Computed values

compound, symmetry, system, functional, remark, result
Co7Pd3, P-6m2, -, EAM (force field), -, modulus of rigidity (Hill average) 56.83 GPa; Young's modulus E in the Hill approximation 153.8 GPa; stiffness matrix element C11 260.7 GPa; stiffness matrix element C12 155.3 GPa; stiffness matrix element C13 117.7 GPa; stiffness matrix element C33 273.4 GPa
Y4Pd3Ge, #25, "neutral Pd vacancy (site 2 of 3), 32-site supercell", HSE, -, D(E) averaged from about 0.4 eV below to about 0.4 eV above E_F 0.549 states/eV per atom
SrMg2Ag (001) surface, #63, film 4.2 angstroms in thickness, r²SCAN, -, D(E) averaged from about 0.2 eV below to about 0.2 eV above E_F 0.641 states/eV per atom
Sn3PtS6Te2, Cm, "In substituting for Sn (next to 4 S and 2 Te), 1 in 12", HSE, -, calculated largest E_g near the Fermi energy 0.353 eV; calculated energy gap between occupied and unoccupied states 0.000 eV
Nb3WSi2C6, P3m1, "neutral Si vacancy (site 1 of 2), 36-atom cell", SOGGA11, -, D(E) averaged from about 0.4 eV below to about 0.4 eV above E_F 0.454 states/eV per atom
WMo8 (100) surface, #139, film 9.4 angstroms in thickness, HISS, -, D(E) averaged from about 0.2 eV below to about 0.2 eV above E_F 0.640 states/eV per atom
Sc6GeTe5 (010) surface, #12, film 12.2 angstroms in thickness, HSE, doubtful: it includes the strain energy of another functional's geometry, surface energy γ 0.6 J/m^2
LiAuS2, #12, -, HSE, -, calculated smallest valence-to-conduction band gap at the same k-point 1.831 eV